DFT results

Compound & Symmetry & Case & Theory & Remark & Surface energy γ [J/m^2] \\
\hline
eulytine (bismuth orthosilicate) & - & (100) surface plane & DFT-r2SCAN & - & 1.00 \\
In2BaGe2 & #164 & (10-11) surface plane & DFT-PBEsol & - & 0.45 \\
Zn5Se4S & #156 & (11-21) surface plane & r²SCAN+rVV10 & - & 0.59 \\
AlNdSrO4 & #107 & (100) surface plane & r²SCAN+rVV10 & - & 1.67 \\
SnPb4S5 & #139 & (114) surface plane & DFT-r2SCAN & - & 0.26 \\
ZnCaSr & #62 & (201) surface plane & DFT-r2SCAN & - & 0.50 \\
barium aluminum borate difluoride (BaAl(BO3)F2) & #190 & (0001) surface plane & DFT-r2SCAN & - & 0.66 \\
Co2GeAs & #14 & (010) surface plane, spin-restricted & DFT-r2SCAN & - & 1.75 \\
Ti2ReB2 & P4/mbm & (111) surface & DFT-r2SCAN & - & 3.58 \\
Al2Cu3Pd4 & #139 & (116) surface plane & DFT-PBEsol & - & 1.81 \\
NbTa & #65 & (113) surface plane & DFT-r2SCAN & - & 2.71 \\
barium tantalum gallium silicate (Ba3Ga3TaSi2O14) & #150 & (20-21) surface plane & DFT-r2SCAN & may be polar & 1.25 \\
Nb3TiN4 & #221 & (110) surface plane & DFT-r2SCAN & perhaps lowered by a distortion & 1.84 \\
Cd2TeS & #115 & (001) surface plane & r²SCAN+rVV10 & - & 0.54 \\
Zn2Sr2As3 & #12 & (40-3) surface plane & DFT-r2SCAN & - & 0.69 \\
InSb3Se6 & #11 & (30-1) surface plane & r²SCAN+rVV10 & perhaps lowered by a distortion & 0.21 \\
InCu4Y & #216 & (110) surface plane & DFT-r2SCAN & - & 1.56 \\
V3Ti2C4 & #12 & (31-2) surface plane & DFT-r2SCAN & - & 1.81 \\
Tb3Ni4Si4 & Immm & (114) surface, no spin & DFT-r2SCAN & - & 1.51 \\
ZnDyCsTe3 & #63 & (011) surface plane & r²SCAN+rVV10 & - & 0.41 \\
Mg2ZnP2 & P3m1 & (10-11) surface & DFT-r2SCAN & - & 0.60 \\
Ti3C2 & #164 & (10-12) surface plane & DFT-r2SCAN & - & 1.98 \\
TiZrS6 & #6 & (102) surface plane & r²SCAN+rVV10 & - & 0.34 \\
Si2SeS & #11 & (001) surface plane & r²SCAN+rVV10 & - & 0.19 \\
yttrium indate (YInO3) & #148 & (0001) surface plane & DFT-r2SCAN & - & 1.34 \\
SbTe5 & #10 & (102) surface plane & r²SCAN+rVV10 & perhaps lowered by a distortion & 0.34 \\
ZnGeAsP & I212121 & (114) surface & DFT-r2SCAN & may be polar & 0.90 \\
Hf3P & #86 & (210) surface plane & DFT-r2SCAN & - & 2.14 \\
WGeAs & #12 & (110) surface plane & DFT-r2SCAN & - & 1.56 \\
Sr2Si5N8 & Pmn21 & (112) surface & DFT-r2SCAN & may be polar & 2.07 \\
Sr7In3N2 & Cmmm & (100) surface & DFT-PBEsol & - & 0.58 \\
Th2SeI2 & #166 & (0001) surface plane & r²SCAN+rVV10 & - & 0.12 \\